First-principles data

Bi2O3 (P-421c), Cl on O's site, site 8e at 0.18 0.21 0.55, in the growth that favours it most / r2SCAN with HSE06 band edges / ΔEf(q = +1) with the Fermi energy at the VBM: -1.17 eV / ΔEf(q = 0) with the Fermi energy at the VBM: 1.50 eV
wurtzite AlN, complex of a carbon-for-nitrogen substitution and a gallium-for-aluminum substitution / HSE06 hybrid DFT (remark: C_N–Ga_Al(+5) may not be converged; C_N(+5) may not be converged) / binding energy of the complex (positive means attraction) for C_N⁺⁵ + Ga_Al⁰ -> (C_N-Ga_Al)⁺⁵: 0.94 eV
hexagonal ordered W0.25Mo0.75Se2 (P-6m2, hexagonal), neutral selenium vacancy, Wyckoff site 2h, x = 1/3, y = 2/3, z = 0.44, Se-rich growth / r2SCAN+rVV10 / ΔEf: 3.06 eV
triclinic Na2SiO2(OH)2·4H2O (P-1, triclinic), hydrogen vacancy, lattice site 2i, frac. coords [0.28, 0.92, 0.44] / HSE06 hybrid DFT / (+1/0) thermodynamic transition level above the valence band edge: 1.64 eV / (+1/0) thermodynamic transition level below the conduction band edge: 4.77 eV / (0/-1) thermodynamic transition level above the valence band edge: 1.97 eV / (0/-1) thermodynamic transition level below the conduction band edge: 4.43 eV
BaCu2GeSe4 (P3121), N on Se's site, site 6c at 0.11 0.77 0.5 / r2SCAN+rVV10 with HSE06 band edges / number of unpaired electrons per defect of charge 0: 1 / number of unpaired electrons per defect of charge -1: 0.00
diamond-cubic Ge (Fd-3m), Bi on Ge's site next to interstitial O / HSE06 hybrid DFT / binding energy of the complex (positive means attraction) for Bi_Ge⁺¹ + O_i⁰ -> (Bi_Ge-O_i)⁺¹: -0.03 eV
monoclinic B6F2O11Sr3 (P21, monoclinic), oxygen vacancy, Wyckoff 2a (0.31, 0.02, 0.69), at the chemical potential limit that most favors the defect / r2SCAN with HSE06 band edges (remark: further charges may be stable) / defect formation energy E^f for a mid-gap Fermi level: 1.77 eV
orthorhombic N4SiSnZn2 (Pmn21, orthorhombic), antisite tin on the zinc sublattice, in equilibrium with the competing phases the host would decompose into / r2SCAN with HSE06 band edges (remark: further charges may be stable) / defect formation energy E^f for a mid-gap Fermi level: 0.98 eV